First-principles data

Within PET-MAD-S 1.6 (machine-learned potential), orthorhombic WP2 (+1% uniaxial deformation along [010]) is found to have an energy relative to the unstrained cell of 1.506 meV/atom and a uniaxial stress, positive in tension of 3.303 GPa.
Within MEAM (force field), L12 MnNi3 (Pm-3m) (remark: without LO-TO splitting) is found to have a highest zone-center phonon of 318 cm-1.